First-principles data

Formula; Case; Functional; Remark; Result
In-Ga-Zn oxide (amorphous, 3:1:1 metal atomic ratio); "In atom (with a share of the trapped electrons; neighbours O at 2.15, 2.17 and 2.26 Å; nearest metal Zn at 2.52 Å; 2.68 Å from the defect) at interstitial H (charge -1; as a hydroxyl; nearest metals In at 2.4 Å, In at 2.7 Å, In at 2.7 Å, In at 3.0 Å and Ga at 3.2 Å)"; LAK on r²SCAN geometries; "such values missed their lab check, which had only other elements; a learned potential made the glass; the structure isn't a minimum in HSE06; it may ionize in a larger cell; metals trap two of the electrons, and in HSE06 such forms are almost never as stable as charge +1"; "¹¹⁵In quadrupolar coupling constant C_Q -311 MHz; η_Q 0.81"
In-Ga-O in the amorphous phase (In:Ga at. ratio 3:1); In atom (bonded to 6 O at 2.09 to 2.25 Å) (the higher in coupling of 2 such), quenched, defect-free, sample ID 6; r²SCAN with semicore states; "such values missed their lab check, which had only other elements; a learned potential made the glass"; ¹¹⁵In quadrupolar coupling constant C_Q 160 MHz
amorphous In-Ga-Zn oxide (In:Ga:Zn = 2:3:1); "In atom (with a share of the trapped electrons; neighbours O at 2.18, 2.19, 2.23 and 2.24 Å; nearest metal Ga at 2.69 Å; 3.87 Å from the defect) at an O vacancy holding one H (charge -1; as H on metal; the missing O was bonded to 1 In, 1 Ga and 2 Zn; nearest metals Zn at 1.8 Å, Zn at 1.9 Å, Ga at 2.1 Å, In at 2.4 Å and In at 3.4 Å)"; r²SCAN; "such values missed their lab check, which had only other elements; a learned potential made the glass; metals trap two of the electrons, and in HSE06 such forms are almost never as stable as charge +1"; "¹¹⁵In quadrupolar coupling constant C_Q -162 MHz; η_Q 0.87"
amorphous In-Ga-Zn oxide (In:Ga:Zn = 4:1:1); "In atom (bonded to 6 O; to 5 O without the defect; 2.66 Å from the defect) at an O vacancy (charge +2; the missing O was bonded to 2 In and 1 Ga; nearest metals In at 2.0 Å, Ga at 2.1 Å, In at 2.7 Å, Zn at 3.1 Å and Ga at 3.1 Å)"; LAK on r²SCAN geometries; "such values missed their lab check, which had only other elements; a learned potential made the glass"; ¹¹⁵In quadrupolar coupling constant C_Q -263 MHz
In-Ga-Zn oxide (amorphous, 3:1:2 metal atomic ratio); "In atom (bonded to 5 O; to 6 O without the defect; 2.06 Å from the defect) at an O vacancy with one H 2.1 Å away (charge -1; as H on metal; the missing O was bonded to 3 In; the metals nearest to the vacant site are In at 1.8 Å, In at 2.1 Å, In at 2.5 Å, In at 3.7 Å and In at 3.7 Å)"; r²SCAN; "such values missed their lab check, which had only other elements; a learned potential made the glass; the structure isn't a minimum in HSE06; it may ionize in a larger cell; metals trap two of the electrons, and in HSE06 such forms are almost never as stable as charge +1"; "¹¹⁵In quadrupolar coupling constant C_Q 266 MHz; η_Q 0.33"
In-Ga-Zn oxide (amorphous, 2:1:2 metal atomic ratio); In atom (bonded to 6 O at 2.07 to 2.45 Å), quenched, defect-free, sample ID 7; r²SCAN with semicore states; "such values missed their lab check, which had only other elements; a learned potential made the glass"; ¹¹⁵In quadrupolar coupling constant C_Q -348 MHz
amorphous In-Ga oxide (In:Ga = 1:2); "In atom (with a share of the trapped electrons; neighbours O at 2.10, 2.10 and 2.19 Å; nearest metal Ga at 2.67 Å; 1.67 Å from the defect) at an O vacancy (charge 0; the missing O was bonded to 1 In and 2 Ga; nearest metals In at 1.7 Å, Ga at 1.8 Å, Ga at 2.8 Å, Ga at 3.1 Å and In at 3.3 Å)"; HSE06 on r²SCAN geometries; "such values missed their lab check, which had only other elements; a learned potential made the glass; includes a lasting rearrangement of the glass"; "¹¹⁵In quadrupolar coupling constant C_Q -357 MHz; η_Q 0.85"
In-Ga-O in the amorphous phase (In:Ga at. ratio 2:1); In atom (bonded to 5 O at 2.07 to 2.25 Å), quenched, defect-free, sample ID 4; r²SCAN with semicore states; "such values missed their lab check, which had only other elements; a learned potential made the glass"; ¹¹⁵In quadrupolar coupling constant C_Q -298 MHz
In-Zn-O in the amorphous phase (In:Zn at. ratio 1:2); In atom (bonded to 7 O at 2.16 to 2.49 Å), quenched, defect-free, sample ID 3; LAK on r²SCAN geometries; "such values missed their lab check, which had only other elements; a learned potential made the glass"; ¹¹⁵In quadrupolar coupling constant C_Q 116 MHz
In2O3 in the amorphous state; "In atom (bonded to 6 O; 2.74 Å from the defect) at interstitial H (charge -1; as H on metal; nearest metals In at 1.9 Å, In at 2.7 Å, In at 2.9 Å, In at 3.1 Å and In at 3.2 Å)"; HSE06 on r²SCAN geometries; "such values missed their lab check, which had only other elements; a learned potential made the glass; usually not the lowest form at this charge"; ¹¹⁵In quadrupolar coupling constant C_Q 215 MHz
In-Ga-Zn oxide (amorphous, 1:4:1 metal atomic ratio); In atom (bonded to 5 O at 2.04 to 2.18 Å), quenched, defect-free, sample ID 7; LAK on r²SCAN geometries; "such values missed their lab check, which had only other elements; a learned potential made the glass"; ¹¹⁵In quadrupolar coupling constant C_Q 81 MHz
In-Zn-O in the amorphous phase (In:Zn at. ratio 5:1); In atom (bonded to 5 O at 2.03 to 2.36 Å), quenched, defect-free, sample ID 5; LAK on r²SCAN geometries; "such values missed their lab check, which had only other elements; a learned potential made the glass"; ¹¹⁵In quadrupolar coupling constant C_Q -220 MHz
In-Ga-Zn oxide (amorphous, 5:1:3 metal atomic ratio); "In atom (bonded to 6 O; to 5 O without the defect; 2.47 Å from the defect) at an O vacancy (charge +2; the missing O was bonded to 2 In and 1 Ga; nearest metals In at 1.4 Å, In at 2.5 Å, Zn at 2.9 Å, Ga at 3.0 Å and Zn at 3.3 Å)"; HSE06 on r²SCAN geometries; "such values missed their lab check, which had only other elements; a learned potential made the glass; includes a lasting rearrangement of the glass"; ¹¹⁵In quadrupolar coupling constant C_Q 171 MHz
In-Ga-Zn oxide (amorphous, 5:1:6 metal atomic ratio); In atom (bonded to 5 O at 2.09 to 2.27 Å), quenched, defect-free, sample ID 7; LAK on r²SCAN geometries; "such values missed their lab check, which had only other elements; a learned potential made the glass"; ¹¹⁵In quadrupolar coupling constant C_Q -172 MHz
In-Ga-Zn oxide (amorphous, 10:1:1 metal atomic ratio); "In atom (bonded to 6 O; 2.53 Å from the defect) at an O vacancy (charge +2; the missing O was bonded to 2 In and 1 Ga; nearest metals Ga at 1.3 Å, In at 2.4 Å, In at 2.5 Å, Zn at 2.9 Å and In at 3.3 Å)"; r²SCAN; "such values missed their lab check, which had only other elements; a learned potential made the glass; includes a lasting rearrangement of the glass"; "¹¹⁵In quadrupolar coupling constant C_Q 76 MHz; η_Q 0.84"
In-Zn-O in the amorphous phase (In:Zn at. ratio 2:1); In atom (bonded to 5 O at 2.06 to 2.21 Å), quenched, defect-free, sample ID 3; r²SCAN with semicore states; "such values missed their lab check, which had only other elements; a learned potential made the glass; the sign means little, as η is near 1"; ¹¹⁵In quadrupolar coupling constant C_Q 115 MHz
amorphous In-Zn oxide (In:Zn = 1:1); In atom (bonded to 5 O at 2.08 to 2.28 Å), defect-free, quenched sample 5; r²SCAN with semicore states; "such values missed their lab check, which had only other elements; a learned potential made the glass"; ¹¹⁵In quadrupolar coupling constant C_Q 277 MHz
In-Ga-O in the amorphous phase (In:Ga at. ratio 1:1); "In atom (bonded to 6 O; to 5 O without the defect; 2.91 Å from the defect) at interstitial H (charge -1; as a hydroxyl; nearest metals Ga at 2.3 Å, Ga at 2.6 Å, In at 2.6 Å, Ga at 2.7 Å and In at 2.7 Å)"; LAK on r²SCAN geometries; "such values missed their lab check, which had only other elements; a learned potential made the glass; metals trap two of the electrons, and in HSE06 such forms are almost never as stable as charge +1; includes a lasting rearrangement of the glass; the sign means little, as η is near 1"; ¹¹⁵In quadrupolar coupling constant C_Q -195 MHz
In-Ga-O in the amorphous phase (In:Ga at. ratio 1:5); "In atom (bonded to 5 O; 3.01 Å from the defect) at interstitial H (charge -1; as a hydroxyl; nearest metals Ga at 2.6 Å, Ga at 2.6 Å, Ga at 2.7 Å, Ga at 2.8 Å and Ga at 3.0 Å)"; HSE06 on r²SCAN geometries; "such values missed their lab check, which had only other elements; a learned potential made the glass; metals trap two of the electrons, and in HSE06 such forms are almost never as stable as charge +1; includes a lasting rearrangement of the glass"; ¹¹⁵In quadrupolar coupling constant C_Q -108 MHz
In-Zn-O in the amorphous phase (In:Zn at. ratio 1:5); "In atom (bonded to 5 O; 3.95 Å from the defect) at an O vacancy (charge 0; the missing O was bonded to 1 In and 3 Zn; nearest metals Zn at 1.5 Å, Zn at 2.0 Å, Zn at 2.4 Å, In at 2.5 Å and Zn at 3.1 Å)"; LAK on r²SCAN geometries; "such values missed their lab check, which had only other elements; a learned potential made the glass"; ¹¹⁵In quadrupolar coupling constant C_Q -142 MHz
In-Ga-Zn oxide (amorphous, 3:2:1 metal atomic ratio); "In atom (bonded to 6 O; 3.54 Å from the defect) at an O vacancy holding one H (charge -1; as H on metal; the missing O was bonded to 1 In, 1 Ga and 1 Zn; nearest metals In at 1.9 Å, Ga at 2.0 Å, Zn at 2.4 Å, In at 2.5 Å and Ga at 3.0 Å)"; HSE06 on r²SCAN geometries; "such values missed their lab check, which had only other elements; a learned potential made the glass; it may ionize in a larger cell; metals trap two of the electrons, and in HSE06 such forms are almost never as stable as charge +1; includes a lasting rearrangement of the glass"; ¹¹⁵In quadrupolar coupling constant C_Q -113 MHz
amorphous In-Ga-Zn oxide (In:Ga:Zn = 1:1:2); "In atom (with a share of the trapped electrons; neighbours O at 2.16, 2.18, 2.19 and 2.38 Å; nearest metal In at 2.86 Å; 2.07 Å from the defect) at an O vacancy with one H 3.1 Å away (charge -1; as H on metal; the missing O was bonded to 1 In, 1 Ga and 2 Zn; the metals nearest to the vacant site are In at 1.7 Å, In at 2.1 Å, Zn at 2.2 Å, Ga at 2.7 Å and Zn at 3.2 Å)"; LAK on r²SCAN geometries; "such values missed their lab check, which had only other elements; a learned potential made the glass; metals trap two of the electrons, and in HSE06 such forms are almost never as stable as charge +1; includes a lasting rearrangement of the glass"; "¹¹⁵In quadrupolar coupling constant C_Q -269 MHz; η_Q 0.68"
In-Ga-Zn oxide (amorphous, 1:2:1 metal atomic ratio); "In atom (bonded to 6 O; 3.51 Å from the defect) at interstitial H (charge +1; as a hydroxyl; nearest metals Ga at 2.4 Å, Zn at 2.6 Å, Ga at 2.7 Å, Ga at 3.3 Å and In at 3.4 Å)"; LAK on r²SCAN geometries; "such values missed their lab check, which had only other elements; a learned potential made the glass"; ¹¹⁵In quadrupolar coupling constant C_Q 204 MHz